DFT results

## Ni3Ti2 [Cmcm], under uniaxial strain of +3% in the [100] direction
MACE-MPA-0 (machine-learned potential) results
average volume per atom: 13.1 Å^3/atom

## Li4Zn3 [I4/mmm]
LDA (VWN) results
calculated band gap: 0.00 eV

## Ni12AlAgCu2 [P-1], +1.5% biaxial strain in the (010) plane
HSE06 results
calculated band gap: 0.00 eV

## RhIr3La2Ge4 [P-4m2], at a pressure of 5 GPa
vdW-DF-cx results
mean density of states in a window of roughly ±0.2 eV centred on E_F: 0.565 states/eV per atom

## HfZr3Ti3Sn [P3m1]
PET-MAD-S 1.6 (machine-learned potential) results
elastic modulus C11: 87.59 GPa
elastic modulus C12: 137.8 GPa
elastic modulus C13: 64.37 GPa
elastic modulus C33: 164.8 GPa
elastic modulus C44: 29.25 GPa

## C3H12AlN [R3m], at a pressure of 3 GPa
r2SCAN+D3(BJ) results
remark: doubtful
effective mass of electrons: 1.82 mₑ

## NiAuSb4 [P4/mmm]
TM results
mean density of states in a window of roughly ±0.2 eV centred on E_F: 0.404 states/eV per atom

## NbHfBaNaO6 [F-43m]
PBEsol results
minimum optical phonon frequency ω_min at the Γ point (imaginary modes negative): -45.74 cm-1
mean high-frequency relative permittivity: 5.106
mean long-wavelength refractive index: 2.260
birefringence n_∥ − n_⊥ relative to the optic axis: 0.000

## Y2ZnSiN4 [I-42m], with the lattice vectors of ZnY2GeN4
r2SCANh results
calculated lowest direct band-gap energy E_dir: 2.574 eV

## Hg7S5SeTe [R3m]
PET-OMat-S (machine-learned potential) results
remark: without LO-TO splitting
highest optical phonon frequency at Γ: 267 cm-1

## HMnOBr [Pmc2_1], with the lattice vectors of HMnOCl
HSE06 results
calculated band gap: 3.98 eV

## CuIr5 [P4/mmm], with the lattice vectors of Ni5Cu
PBEsol+SOC results
mean density of states in a window of roughly ±0.2 eV centred on E_F: 0.636 states/eV per atom

## TiCu2Se2Te [Imm2], biaxially strained by +3% in the (001) plane
SCAN+rVV10 results
remark: doubtful
effective mass of electrons: 1.29 mₑ

## CoCrTe [Cmcm], at a pressure of 4 GPa
HSE06+D3(BJ) results
average volume per atom: 15.8 Å^3/atom

## BaHgGe [P63/mmc], on the lattice of BaHgSn
PBEsol+D3(BJ) results
remark: doubtful
mean density of states in a window of roughly ±0.2 eV centred on E_F: 0.141 states/eV per atom

## WRuCo [P63/mmc]
r2SCAN results
volumetric mass density: 14.52 g cm⁻³
mean distance to the closest neighbouring atom: 2.475 Å
unit-cell parameter a: 4.170 Å
c lattice constant: 5.223 Å
average nearest-neighbor distance at the 11-coordinate W site: 2.625 Å